Calculated properties

According to r2SCAN meta-GGA, Mg2CdZnSe4 (space group No. 82) has a shear modulus G of 19 GPa and a Young's modulus of 51 GPa. According to r2SCAN meta-GGA, PdAs (space group No. 164) has a shear modulus G of 19 GPa and a Young's modulus of 54 GPa. At the r2SCAN+U level, LiMnPO4 (space group Pnma) shows a shear modulus G of 46 GPa and a Young's modulus of 119 GPa. At the r2SCAN meta-GGA level, Sr2NiTaO6 (space group I4/m) shows a shear modulus G of 72 GPa and a Young's modulus of 190 GPa. At the r2SCAN+rVV10 level, SiTeS (space group P21/c) shows a shear modulus G of 7 GPa and a Young's modulus of 18 GPa. At the r2SCAN+D4 level, Ge2SiSb3 (space group C2/m) shows a shear modulus G of 20 GPa and a Young's modulus of 48 GPa. At the r2SCAN meta-GGA level, HfAl4C4 (space group P-3m1) shows a shear modulus G of 134 GPa and a Young's modulus of 324 GPa. According to r2SCAN meta-GGA, HfTaTc2 (space group Fm-3m) has a shear modulus G of 104 GPa and a Young's modulus of 271 GPa. According to r2SCAN meta-GGA, ω-RuCu2Al7 has a shear modulus G of 81 GPa and a Young's modulus of 199 GPa. According to r2SCAN meta-GGA, Y2Ni3Si5 (space group No. 72) has a shear modulus G of 84 GPa and a Young's modulus of 211 GPa. According to r2SCAN meta-GGA, Rb3AlO3 (space group No. 12) has a shear modulus G of 14 GPa and a Young's modulus of 37 GPa. At the r2SCAN meta-GGA level, TiPd2Al3 (space group P4/mmm) shows a shear modulus G of 65 GPa and a Young's modulus of 170 GPa. At the r2SCAN meta-GGA level, Sr6GaN5 (space group No. 193) shows a shear modulus G of 31 GPa and a Young's modulus of 81 GPa. According to r2SCAN meta-GGA, GeSi2O6 (space group No. 15) has a shear modulus G of 25 GPa and a Young's modulus of 57 GPa. According to r2SCAN meta-GGA, arsenic pentasulfide (space group No. 14) has a shear modulus G of 4 GPa and a Young's modulus of 11 GPa. According to DFT (PBEsol), HfZr3N4 (space group No. 166) has a shear modulus G of 163 GPa and a Young's modulus of 408 GPa.